Simulation summary

r²SCAN+rVV10 predicts that the reaction Hf(NMe2)4 → C8H23HfN4* + H* (by C-H scission; Hf(NMe2)4 = tetrakis(dimethylamido)hafnium) at a full inhibitor layer of trimethoxy(propyl)silane (bound by Si(nPr)(OMe)3 → SiC5H13O2* + CH2O* + ½ H2; 2.0 per nm²) on clean (110) surface of molybdenum (surface cell area 1.54 nm²) (remark: not checked against measurements; the inhibitors move aside, over an unknown barrier) has an apparent activation energy relative to the separated reactants of 0.32 eV, an activation barrier relative to the adsorbed state of 1.10 eV, a change in transition-state energy on inhibition, inhibited minus uninhibited, most favourable site on each surface of 3.56 eV and an energy of the adsorbed products relative to the separated reactants of -0.82 eV.

rev-vdW-DF2//r²SCAN+rVV10 predicts that the reaction HfCp2Me2 → Hf(C5H5)Me2* + C5H5* (HfCp2Me2 = bis(cyclopentadienyl)dimethylhafnium) on clean C54-TiSi2(001) (surface cell area 1.57 nm²) (remark: r2SCAN+rVV10 missed its lab check on barriers; other bonds change too; the saddle may be that of another motion; the slab has a lower form) has an apparent activation energy relative to the separated reactants of -1.09 eV.

HSE06-D3(BJ)//r²SCAN+rVV10 gives the reaction O-H* + Ru(EtCp)2 → O-Ru(EtCp)* + EtCpH (Ru(EtCp)2 = bis(ethylcyclopentadienyl)ruthenium) at a full inhibitor layer of butanethiol (bound by BuSH + OH* → C4H9S* + H2O; 3.3 per nm²) on a-HfO2 (6.7 OH/nm²) (surface cell area 1.19 nm²) (remark: not checked against measurements; from a constrained structure, not a true saddle; one patch of a glass that a learned potential made) an apparent activation energy relative to the separated reactants of 1.07 eV, an activation barrier relative to the adsorbed state of 1.90 eV and a change in transition-state energy on inhibition, inhibited minus uninhibited, most favourable site on each surface of 0.35 eV.

optB88-vdW//r²SCAN+rVV10 gives the reaction Ru(PhEt)(Et-chd) → Ru(PhEt)* + Et-chd (Ru(PhEt)(Et-chd) = (1-ethyl-1,4-cyclohexadiene)(ethylbenzene)ruthenium) at a full inhibitor layer of acetic acid (bound by AcOH + NH2* → C2H3O2* + NH3; 4.3 per nm²) on amorphous Si3N4 with 4.3 NH2 and 4.3 NH per nm² (1.16 nm² cell) (remark: not checked against measurements; from a constrained structure, not a true saddle; its edge-sharing tetrahedra may be unusually reactive; one patch of a glass that a learned potential made; the products lie above the transition state; the slab has a lower form) an apparent activation energy relative to the separated reactants of 1.50 eV and a change in transition-state energy on inhibition, inhibited minus uninhibited, most favourable site on each surface of 0.56 eV.

optB88-vdW//r²SCAN+rVV10 gives the reaction MoCl5 → MoCl4* + Cl* at a full inhibitor layer of 3-hexyne (bound by hexyne + H* → C6H11*; 2.7 per nm²), less one molecule per cell, on a-MoO3 surface (4.1 OH nm⁻²) representing the native oxide of molybdenum (surface cell area 1.46 nm²) (remark: not checked against measurements; one patch of a glass that a learned potential made; the top may be a constrained point on the way into the layer) an apparent activation energy relative to the separated reactants of -0.73 eV, an activation barrier relative to the adsorbed state of 0.32 eV and a change in transition-state energy on inhibition, inhibited minus uninhibited, most favourable site on each surface of 0.15 eV.

rev-vdW-DF2//r²SCAN+rVV10 gives the reaction [C5H6O2]H* + Hf(MeCp)2Me(OMe) → [C5H6O2]Hf(MeCp)2(OMe)* + CH4 (Hf(MeCp)2Me(OMe) = methoxo(methyl)bis(methylcyclopentadienyl)hafnium) at a full inhibitor layer of acetylacetone (enol) (bound by Hacac → C5H7O2* + ½ H2; 2.5 per nm²), less one molecule per cell, on bare Ru(0001) (1.57 nm² cell) (remark: not checked against measurements) an apparent activation energy relative to the separated reactants of 0.53 eV, an activation barrier relative to the adsorbed state of 1.51 eV, an energy of the adsorbed products relative to the separated reactants of -2.03 eV and an overall energy change of reaction from isolated reactants to isolated products of -1.87 eV.

rev-vdW-DF2//r²SCAN+rVV10 gives the reaction Mo(cht)(CO)3 → Mo(cht)(CO)2* + CO* (Mo(cht)(CO)3 = tricarbonyl(cycloheptatriene)molybdenum) at a full inhibitor layer of butylphosphonic acid (bound by BuPO3H2 → PC4H10O3* + ½ H2; 5.6 per nm²), less one molecule per cell, on pristine TiN(100) (surface cell area 1.78 nm²) (remark: not checked against measurements; a surface atom is drawn up, over an unknown barrier; from a constrained structure, not a true saddle) an apparent activation energy relative to the separated reactants of 8.37 eV and a change in transition-state energy on inhibition, inhibited minus uninhibited, most favourable site on each surface of 8.96 eV.

optB88-vdW//r²SCAN+rVV10 predicts that the reaction Ru(EtCp)2 → C14H17Ru* + H* (by C-H scission; Ru(EtCp)2 = bis(ethylcyclopentadienyl)ruthenium) at a full inhibitor layer of aniline (bound by aniline → C6H6N* + ½ H2; 2.0 per nm²), less one molecule per cell, on clean (110) surface of tungsten (surface cell area 1.48 nm²) (remark: not checked against measurements) has an apparent activation energy relative to the separated reactants of -2.48 eV, an activation barrier relative to the adsorbed state of 0.40 eV, a change in transition-state energy on inhibition, inhibited minus uninhibited, most favourable site on each surface of 0.65 eV and an energy of the adsorbed products relative to the separated reactants of -3.40 eV.

HSE06-D3(BJ)//r²SCAN+rVV10 gives the reaction O-[C6H15Si]* + Ru(EtCp)2 → O-Ru(EtCp)* + [C6H15Si]EtCp (Ru(EtCp)2 = bis(ethylcyclopentadienyl)ruthenium) at a full inhibitor layer of butyl(dimethylamino)dimethylsilane (bound by SiMe2(nBu)(NMe2) + H* → SiC6H15* + C2H7N; 0.7 per nm²) on methylated a-SiO2 slab modeling SiOCH, bearing 2.8 Si-CH3 groups and 1.4 OH groups per nm² (surface cell area 1.45 nm²) (remark: not checked against measurements; a higher saddle may lie on the way; from a constrained structure, not a true saddle; one patch of a glass that a learned potential made; the slab may have a lower form) an apparent activation energy relative to the separated reactants of 3.24 eV and an activation barrier relative to the adsorbed state of 4.02 eV.

ωB97M-V//r²SCAN+rVV10 predicts that the reaction N-H* + BCl3 → N-BCl2* + HCl on a-Si2N2O surface with 1.7 NH2 nm⁻², 3.4 OH nm⁻² and 3.4 NH nm⁻² (surface cell area 1.18 nm²) (remark: r2SCAN+rVV10 missed its lab check on barriers; its edge-sharing tetrahedra may be unusually reactive; one patch of a glass that a learned potential made; the slab has a lower form) has an apparent activation energy relative to the separated reactants of -0.76 eV.

HSE06-D3(BJ)//r²SCAN+rVV10 gives the reaction Ru(tmm)(CO)3 → Ru(tmm)(CO)2* + CO (Ru(tmm)(CO)3 = tricarbonyl(trimethylenemethane)ruthenium) at a full inhibitor layer of acetic acid (bound by AcOH + OH* → C2H3O2* + H2O; 4.1 per nm²), less one molecule per cell, on amorphous TiO2 with 4.1 OH per nm² (1.46 nm² cell) (remark: not checked against measurements; from a constrained structure, not a true saddle; one patch of a glass that a learned potential made) an apparent activation energy relative to the separated reactants of 0.91 eV, an activation barrier relative to the adsorbed state of 1.83 eV and a change in transition-state energy on inhibition, inhibited minus uninhibited, most favourable site on each surface of 0.10 eV.

r²SCAN+rVV10 predicts that the reaction Ru(dmbd)(CO)3 → C9H9O3Ru* + H* (by C-H scission; Ru(dmbd)(CO)3 = tricarbonyl(2,3-dimethylbutadiene)ruthenium) on clean (111) surface of platinum (surface cell area 1.07 nm²) (remark: this method missed its lab check on barriers; its electronic state is in doubt) has an apparent activation energy relative to the separated reactants of -2.60 eV.